According to r2SCAN+rVV10, a lithium interstitial defect in ordered ZnTe$_{0.8}$Se$_{0.2}$ [P3m1] has a volume change on inserting one Li atom of 14.8 Å3 and a change in total cell magnetisation on addition of one lithium atom of 0.00 μ_B.